{"compound": "Nb4Mo5", "space_group": "P-3m1, trigonal", "system": "Ti_Nb (next to 8 Mo and 6 Nb), 1 in 16", "method": "r2SCAN", "average DOS within approximately ±0.4 eV of the Fermi level [states/eV per atom]": 0.591}
{"compound": "FeBi2SnO6", "space_group": "P2_1/c, monoclinic", "system": "(010)-oriented surface, 9.0 Å film", "method": "HSE06", "largest local magnetic moment (spin contribution) [μB]": 3.513}
{"compound": "CuCr2Te4", "space_group": "I4_1/amd, tetragonal", "system": "Ga_Cu, 1 in 4", "method": "SevenNet-0 (machine-learned potential)", "substitution energy [eV]": 0.0}
{"compound": "Sc4GaGeC2", "space_group": "P-6m2", "system": "(11-20) surface, 4.9 Å film", "method": "BEEF-vdW", "remark": "doubtful: it includes the strain energy of another functional's geometry", "surface energy σ [J/m^2]": 1.5}
{"compound": "PtTeCl2", "space_group": "P-1, triclinic", "method": "rev-vdW-DF2", "remark": "doubtful", "direction-averaged hole mass mh (harmonic mean) [m0]": 0.782}
{"compound": "TaV5C4", "space_group": "C2/m, monoclinic", "system": "(100)-oriented surface, 18.4 Å film", "method": "r2SCAN", "electron work function [eV]": 4.4}
{"compound": "VCr2Rh5", "space_group": "I4/mmm, tetragonal", "method": "r2SCAN", "remark": "doubtful", "average DOS within approximately ±0.4 eV of the Fermi level [states/eV per atom]": 0.950, "spin polarisation near the Fermi level [%]": 3.22, "largest local magnetic moment (spin contribution) [μB]": 2.470}
{"compound": "chalcopyrite ZnSiAs2", "space_group": "I-42d", "system": "Co substituting for Zn, 1 in 8", "method": "DSH", "calculated largest Eg near the Fermi energy [eV]": 1.585, "calculated energy gap between occupied and unoccupied states [eV]": 1.585, "M_tot per cell [μB]": 3, "largest local magnetic moment (spin contribution) [μB]": 2.708, "expt.": "undoped ZnSiAs2 (chalcopyrite, I-42d): band gap 1.7 eV (300 K, direct)"}